First-principles data

bare Co(0001), surface Co atom (bonded to 9 Co, and to Cl of the adsorbate; 0.1 Å above the adsorbate-free surface's top heavy atom; one of 3 alike) beside the adsorbed product of the step MoO2Cl2 → MoO2Cl* + Cl*, coverage 1.19 per nm² | PBEsol ΔSCF on r²SCAN+rVV10 geometries (remark: its lab check passed, but had no case like this; the product may have lower forms; about the mean of a spin-split line) | Co 2p3/2 relative binding energy (substrate line set to zero) -0.22 eV
clean InP(110) surface, etch step CH2F2(g) → CH2F (on 1 P) + F (on 1 In) (CH2F2 breaking its C-F bond), surface area of 1.47 nm² per cell | transition-state theory on rev-vdW-DF2//r²SCAN+rVV10 (remark: not checked against measurements) | base-10 logarithm of the forward rate per unoccupied site in s⁻¹, from the gas at 1 Torr, 25 °C -8.0 | base-10 logarithm of the forward rate per unoccupied site in s⁻¹, from the gas at 1 Torr, 250 °C -3.9 | base-10 logarithm of the forward rate per unoccupied site in s⁻¹, from the gas at 1 Torr, 600 °C -1.4 | log10 of the first-order rate constant in s⁻¹ for reaction of the adsorbed reactant at 25 °C -2.0 | log10 of the first-order rate constant in s⁻¹ for reaction of the adsorbed reactant at 250 °C 3.8 | log10 of the first-order rate constant in s⁻¹ for reaction of the adsorbed reactant at 600 °C 7.0
Si(111), with one CH3 on each top Si atom, C atom (in CF2; bonded to 2 F, and to C and Si of the surface) of reacted CF2 (turned into C2H3F2 (with CH3 from the slab, on Si)), coverage 0.87 per nm² | r²SCAN ΔSCF on r²SCAN+rVV10 geometries (remark: not checked against measurements; other products may be lower) | EB(C 1s) − EB(C 1s of C bonded to 2 F in gas-phase CF2) -5.71 eV | C 1s binding-energy shift excluding final-state relaxation, relative to C coordinated to 2 F in gaseous CF2 -1.75 eV | final-state component ΔE_final of the C 1s shift from C bonded to 2 F in CF2 gas -3.96 eV
aq. HO2⁻ oxidation of SiH2(SiH3)-SiH3 (Si-Si bond, Si cluster model), alternative path (not the lowest found) via multi-step oxidation, 2 extra explicit waters, 1 M etchant | ωB97M-V/C-PCM//B3LYP-D4 (remark: this method missed its lab check) | Δ‡G at 25 °C (greatest increase from the reactants or any preceding local minimum) 49.1 kJ/mol
SiC (polytype 3C, space group F-43m, dopant Cd, Si-site dopant occupancy 6.25%, concentration 3.0×10²¹ cm⁻³), periodic charge-neutral doping, pristine r2SCAN lattice constants, SOC not included | HSE06 on r²SCAN geometries (remark: not checked against measurements) | calculated intrinsic band gap of the host material 2.223 eV
tetragonal germanium dioxide, Zn_Ge center, charge +1, spin 3/2, about C2h symmetry, nucleus: O with 3 Ge at 1.88 to 1.90 Å, 4.8 Å from the atom with the most spin, mean of 2 alike | PBEsol on HSE06 geometries (remark: another electronic state than HSE06's; not a gapped ground state in this method) | isotropic part of the ¹⁷O hyperfine tensor -0.75 MHz | A_dip(¹⁷O) (A∥ = A_iso + 2A_dip) -0.84 MHz | oxygen-17 quadrupole coupling constant (QCC) 7.56 MHz | net unpaired spin inside the atomic Voronoi polyhedron 0.026 electrons
H_O in a-InLaO (In:La = 5:1) | DFT (r2SCAN) (remark: a learned potential made the glass; not checked against measurements; the RPA puts such levels lower in energy; some of its traps are shallow in r2SCAN, and may ionise in a larger cell) | SD of the (+1/-1) CTL over sites 0.34 eV | σ[ε(+1/-1)] over sites, any downhill hops included for each charge state 0.24 eV
amorphous In-Ga-Zn oxide (In:Ga:Zn = 2:3:1), O atom (neighbours Ga at 1.82 Å (which has 4 O), Ga at 1.85 Å (5 O), In at 2.22 Å (6 O)), defect-free, quenched sample 3, 1 eV broadening, energy scale calibrated to ZnO's measured peak | LAK with a full core hole on r²SCAN geometries (remark: such values missed their lab check; a learned potential made the glass) | O K-edge absorption onset at a cross section of 0.25 Mb 532.52 eV | O K-edge XAS centroid (528–548 eV) 538.64 eV | 1st peak energy in O K-XANES (of 2 peaks) 535.0 eV | energy of the 2nd of 2 maxima in the oxygen K-edge X-ray absorption spectrum 537.0 eV
β-Ga2O3 (C2/m), Ca on Ga's site next to Li on Ga's site, charge 0, spin 1/2, on the Ga site with 4 O at a mean 1.84 Å and the Ga site with 6 O at a mean 2.00 Å, about C1 symmetry, nucleus: O with 1 O at 1.31 Å, 1 Li at 1.92 Å and 1 Ga at 2.00 Å, 1.31 Å from the atom with the most spin | PBEsol on HSE06 geometries | isotropic part of the ¹⁷O hyperfine tensor -18.0 MHz | A_dip(¹⁷O) (A∥ = A_iso + 2A_dip) -69.5 MHz | oxygen-17 quadrupole coupling constant (QCC) -13.7 MHz | net unpaired spin inside the atomic Voronoi polyhedron 0.403 electrons
the transition state of the gas-phase ligand exchange AlF3 + Si(CH3)3(N(CH3)2) → Al(N(CH3)2)F2 + SiF(CH3)3, singlet path | ωB97X-D3(BJ) | Al-F distance (breaking bond) 1.81 Å | Mayer bond order of the breaking Al–F bond 0.60 | Si-N distance (breaking bond) 2.36 Å | Mayer bond order of the breaking Si–N bond 0.37 | forming Al–N bond length 1.84 Å | Mayer bond order of the forming Al-N bond 0.84
AlP (F-43m) with Sn replacing 3.12% of the Al atoms (7.6×10²⁰ cm⁻³), ordered neutral dopants, r2SCAN lattice parameters of the pristine host, site symmetry -43m | DFT (r2SCAN) (remark: not checked against measurements) | average first-shell distance around tin 2.506 Å | Sn displacement from the substitutional site 0.00 Å | average bond length of the replaced host atom before doping 2.372 Å
alpha-NbO2 (I41/a), interstitial Fe | DD-RSH-CAM (remark: this charge state isn't settled) | minimum Fe–O interatomic distance in charge state +6 1.94 Å | minimum Fe–O interatomic distance in charge state +4 1.96 Å | minimum Fe–O interatomic distance in charge state 0 1.91 Å
Si–C bond cleavage by HF in the low-k organosilicate cluster model Si(OH)3-CH3 in aqueous solution, associative attack at 1 molar etchant, with 2 more water molecules included explicitly | PBE0-D3(BJ)/SMD//B3LYP-D4 (remark: this method missed its lab check; the change with temperature is unreliable) | decadic logarithm of the Eyring–Polanyi rate per bond in s⁻¹ at 80 °C with etchant at 1 mol dm⁻³ -13.3
aluminum nitride, Zr_Al–Zr_Al pair, charge -1, spin 1/2, about Cs symmetry, nucleus: Al with 4 N at 1.88 to 1.90 Å, 5.4 Å from the atom with the most spin, mean of 2 alike | r²SCAN on HSE06 geometries (remark: the isotropic part lacks core polarization) | ²⁷Al isotropic hyperfine coupling constant 7.38 MHz | ²⁷Al anisotropic hyperfine constant b (A∥ = a + 2b) 0.48 MHz
amorphous In-Ga-O with In:Ga = 1:1, Ga atom (neighbours O at 1.81, 1.87, 1.99 and 2.08 Å; H at 1.59 Å; nearest metal Ga at 3.04 Å; 1.58 Å from the defect) at an O vacancy with one H 3.2 Å away (charge -1; as H on metal; the missing O was bonded to 3 In and 1 Ga; the metals nearest to the vacant site are Ga at 1.7 Å, In at 1.8 Å, In at 2.5 Å, Ga at 3.6 Å and Ga at 3.7 Å) | DFT (r2SCAN) (remark: not checked against measurements; a learned potential made the glass; metals trap two of the electrons, and in HSE06 such forms are almost never as stable as charge +1; without the cell's charged background, about 0.2 eV higher per unit of positive charge; with the core hole its sign may differ) | initial-state ΔBE(Ga 1s) vs. the Ga mean in the defect-free film 0.05 eV | Ga 1s binding energy shift without final-state effects, relative to the same atom in the absence of the defect 0.25 eV
Tc–Re pair (neutral atoms, isolated), putative electronic ground state | scalar-relativistic r²SCAN | highest occupied one-electron energy level at an internuclear separation of 0.35 Å -3.81 eV | highest occupied one-electron energy level at an internuclear separation of 0.4 Å -3.21 eV | highest occupied one-electron energy level at an internuclear separation of 0.45 Å -3.35 eV | highest occupied one-electron energy level at an internuclear separation of 0.5 Å -3.47 eV | highest occupied one-electron energy level at an internuclear separation of 0.6 Å -2.41 eV | highest occupied one-electron energy level at an internuclear separation of 0.7 Å -4.05 eV
BAs (F-43m), under a constant hydrostatic pressure of 4 GPa, in tension along [100], other stresses relaxed, stress and strain counted from the hydrostatic state | DFT (r2SCAN) | bond distance r_B–As (bond with the largest elongation, ε_tensile = 27.5%) 2.236 Å | bond distance r_B–As (bond with the largest elongation, ε_tensile = 30%) 2.255 Å | bond distance r_B–As (bond with the largest elongation, ε_tensile = 32.5%) 2.272 Å | bond distance r_B–As (bond with the largest elongation, ε_tensile = 35%) 2.290 Å | bond distance r_B–As (bond with the largest elongation, ε_tensile = 37.5%) 2.302 Å
Cu (Fm-3m), Br trapped at a vacancy, vacancies in equilibrium, under 1 bar of Br2, if no compound forms | r²SCAN+rVV10 on rescaled r²SCAN geometries (remark: not checked against measurements) | log10 of the bromine solubility (atoms per host atom) at 100 °C -33.1 | log10 of the bromine solubility (atoms per host atom) at 400 °C -20.1 | log10 of the bromine solubility (atoms per host atom) at 800 °C -14.1
Ag at the Σ9 (114)[1-10] symmetric tilt grain boundary in fcc Rh, substituting for Rh 0.7 Å from the boundary plane, one solute atom per 1.23 nm² | DFT (r2SCAN) (remark: this method missed its lab check) | segregation energy ΔE_seg from a bulk Rh substitutional site (negative if bound) -0.09 eV
excess chlorine atom in a-Ta50N32O18, in one cell, at the most stable site, with nearby atoms Ta 2.45, Ta 2.47, Ta 2.60, O 2.68, O 2.70, O 2.79, O 2.80 Å away | DFT (r2SCAN) (remark: a most stable site has a host atom moved to another place, and a lower one may have been missed; a learned potential made the glass) | ω_min of the three Cl vibrational modes in the frozen-host approximation 227 cm^-1 | rigid-host ν_vib(Cl) for the middle of the three modes 304 cm^-1 | highest of the three local vibrational mode (LVM) frequencies of Cl in the frozen host 318 cm^-1
gas-phase dissociative ionization e⁻ + La(NEtMe)2(OH) → La(NEtMe)2 + OH⁺ + 2 e⁻ | PBE0-D3(BJ)//ωB97X-D3(BJ) (remark: not checked against measurements) | 0 K thermochemical limit for the reaction 18.02 eV
SiH3CH3* → CH3* + SiH3* on Cl-precovered, Si-terminated NbSi2(10-12) (9.1 Cl/nm²), in-plane cell area 1.53 nm² | optB88-vdW//rev-vdW-DF2 (remark: the same calculation in rev-vdW-DF2 missed its lab check on clean surfaces' barriers; the layer has a lower arrangement that the search missed; the surface itself rearranges; the layer rearranges into a lower form than its reference; the search may have missed a lower arrangement of the layer; may include a further rebuilding of the surface; the clean surface was searched harder than the layer; only an estimate, as no saddle converged; it binds differently on the clean surface) | ETS(covered) − ETS(clean), both relative to the gas phase 0.62 eV
ordered Hf0.5Zr0.5O2 (Pc), Sb_Hf center, spin-polarized, total moment 1 μB at charge state -2 and 0 μB at charge state -3, not the lowest-energy structure but a metastable one at charge state -3 | HISS (remark: one charge is never the lowest (negative U); the same atoms are lower as another defect; from an extrapolated curve; such barriers missed their lab check, and real ones can be far lower) | activation barrier for capture of an electron at charge -2, Marcus model 0.06 eV
(-111) surface of monoclinic HfO2, hydroxylated with 2.3 terminal and 2.3 bridging OH per nm², reaction O-H* + O-AlMe2* → (O)2AlMe* + CH4 (later ligand exchange; following O-H* + AlMe3 → O-AlMe2* + CH4; the grafted Al is bonded to one O and one OH of the surface), in-plane supercell area of 1.31 nm² | transition-state theory on r²SCAN+rVV10 (remark: this method missed its lab check on barriers) | log₁₀[k(100 °C)/s⁻¹] for the barrier-crossing step -2.8 | log₁₀[k(200 °C)/s⁻¹] for the barrier-crossing step 0.6 | log₁₀[k(300 °C)/s⁻¹] for the barrier-crossing step 2.8 | log₁₀[k(400 °C)/s⁻¹] for the barrier-crossing step 4.4
one Au atom on free-standing monolayer 1H-MoS2 with two S vacancies, one in each face and as close as they can be, at 4% biaxial tension, where it lands, in a periodic sheet of 79 atoms | r²SCAN+rVV10 | ε_HOMO relative to E_vac on the atom's side -5.51 eV | LUMO energy relative to the vacuum level on the atom's side -4.99 eV
gallium phosphide, Si_Ga–Si_Ga pair, charge +1, spin 1/2, about C2v symmetry, nucleus: Si with 4 P at 2.28 to 2.31 Å, part of the defect and with the most spin, mean of 2 alike | PBEsol on HSE06 geometries | net unpaired spin inside the atomic Voronoi polyhedron 0.138 electrons
gas-phase reaction Mo(MeCp)(CO)(NO) + Si(OH)(OSiH3)3 → MoH(OSi(OSiH3)3)(MeCp)(CO)(NO), second reactant: a molecular model of a lone silanol; surface modeled: silica | PBE0-D3(BJ)//ωB97X-D3(BJ) (remark: not checked against measurements) | activation enthalpy at 298 K relative to the separated reactants on the singlet surface -44.4 kJ/mol
Zn4SeS3 (P-43m), Y on Zn's site, an ordered alloy | G0W0 from r²SCAN + r²SCAN relaxation energies (remark: a charge may not be stable; less sure for a partly filled d or f shell; the host's gap may be too narrow; the carriers may be the host's own; not converged with the cell's size; not checked against measurements) | (-1/+1) defect level above the top of the valence band 3.34 eV
WCl5 on the (0001) surface of θ-TaN with a full NH layer in the positions of the next N, non-dissociative adsorption, θ = 1.12 nm⁻² | r²SCAN+rVV10 (remark: not checked against measurements; the program warned about an electronic state; an idealized termination) | energy of adsorption, negative when adsorption is favorable -1.49 eV
an extra Ga atom in hydrogenated amorphous silicon carbonitride (SiCN:H) with 21% H, charge 0, mean over cells | DFT (r2SCAN) (remark: not checked against measurements; the glass is a bond-switching model; the guest binds to a flaw of the glass in some cells; charge or spin leaves the guest in some cells) | migration energy barrier to a distance of 10 Å, referenced to the lowest site 2.99 eV
pristine C54 TiSi2(001), S atom (bonded to Si and Ti of the surface) of reacted SO2 (split into 2 × O (on Si and Ti) and S (on Si and Ti)), surface coverage 0.64 nm⁻² | RPBE ΔSCF on r²SCAN+rVV10 geometries (remark: not checked against measurements; the thin slab distorts; the surface is metastable, as it has a lower form; other products may be lower) | XPS chemical shift of S 2p3/2 vs. S bonded to 2 O in SO2(g) (adsorbate-free surface work function added) -9.98 eV
TiO2 (anatase, 16 f.u.) with Ti partially replaced by 1 Y and 1 Sb, lowest-energy configuration found, relaxed to zero stress, space group C2, parent anatase axes with a ≤ b, single domain at 0 K and constant strain | DFT (LDA) (remark: the same calculation in r2SCAN+rVV10 missed its lab check; the cell is polar, so this may be a frozen ferroelectric's response) | differential permittivity along b averaged over fields from −1 to +1 MV/cm 69.4 | induced polarisation along the b axis at 1 MV/cm, in the stiffer sense 4.76 μC cm⁻² | dielectric energy density at 1 MV/cm applied in the less easily polarised sense of the b axis 2.25 J/cm³ | ΔPb from 0 to 1 MV/cm (E ∥ b, softer sense) 7.36 μC cm⁻² | charged energy density for a b-axis field of 1 MV/cm with the dielectrically softer polarity 2.63 J/cm³